Simulation summary

We ran r2SCAN+rVV10 on Th2Ba2LiONF8 [I-4m2, #119] and found that its bulk modulus is 106 GPa.

When Sn4PtTe2 [P-3m1, #164] is calculated with DFT (r2SCAN), the bulk modulus is 41 GPa.

When Zr3O [R32] is calculated with DFT (r2SCAN), the bulk modulus is 141 GPa.

We ran DFT (r2SCAN) on Mn5KGe3 [Cmcm, #63] and found that its bulk modulus is 53 GPa.

We ran DFT (r2SCAN) on K4Sc14S21 [C2/m] and found that its bulk modulus is 54 GPa.

When PdFe3 [Pm-3n, #223] is calculated with DFT (r2SCAN), the bulk modulus is 173 GPa.

When Tl5Pd19 [Pmm2, #25] is calculated with DFT (r2SCAN), the bulk modulus is 151 GPa.

When Sn2CdAs2 [R-3m, #166] is calculated with r2SCAN+rVV10, the bulk modulus is 59 GPa.